Calculated properties

ordered Ga₀.₁₂₅Al₀.₈₇₅N (Cm), Ruᵢ, chemically ordered alloy | G0W0@r2SCAN + r2SCAN relaxation energies (remark: a lower state may be missing; less sure for a partly filled d or f shell; an unsure finite-size correction; a charge may not be stable; the host's gap may be too narrow; not converged with the cell's size; not checked against measurements) | (2+/1+) defect level above the top of the valence band: 3.54 eV